PBE+D3(BJ) gives SbVSe$_{4}$ in No. 194 (-1.2% biaxial strain in the (0001) plane) a volume of 21.8 Å³ per atom.